Crystal, Space group, Functional, Result
AuK5O2I2, Pbam, r2SCAN+rVV10 shifted to the HSE06 gap, "n (E ∥ a, λ = 589 nm) 1.88; index of refraction along b at a wavelength of 589 nm 1.89; refractive index along the c axis at 589 nm 1.84"
Rh3FeLi2O8, R-3m, r2SCAN+U, ωp 0.95 eV; Fermi velocity vF (rms) 0.91 ×10⁵ m/s; product of resistivity and mean free path 53.9 ×10⁻¹⁶ Ω m²; minimum plasma energy ħω_p 0.67 eV; plasma frequency along the direction where it is highest 1.06 eV; resistivity scaling figure of merit ρλ for the best axis 43.4 ×10⁻¹⁶ Ω m²
YFeRhGe2, I-4m2, r2SCAN, calculated E_gap 0.00 eV
ZnY5Te4, I4/m, r2SCAN+rVV10, number of electrons in occupied 4d states per Y atom 2.2; barycentre of the filled part of the Y 4d band referenced to the Fermi energy -2.63 eV; number of electrons in occupied 3d states per Zn atom 9.9; barycentre of the filled part of the Zn 3d band referenced to the Fermi energy -6.96 eV; number of electrons in occupied 5s states per Te atom 1.6; barycentre of the filled part of the Te 5s band referenced to the Fermi energy -12.58 eV
Sn4Au3MgLa2, P-4m2, r2SCAN, volume per atom 24.7 Å³ per atom
MoTa3, Immm, r2SCAN, average volume of tantalum atoms by Bader partitioning 17.1 Å³; average volume of molybdenum atoms by Bader partitioning 18.3 Å³
lanthanum zinc titanate, R-3, r2SCAN shifted to the HSE06 gap, ordinary refractive index at 589 nm 2.23; refractive index along the c axis at 589 nm 2.16
C2H20CuLi2N6O22P6, P-1, r2SCAN+rVV10, m(Cu) 0.75 μB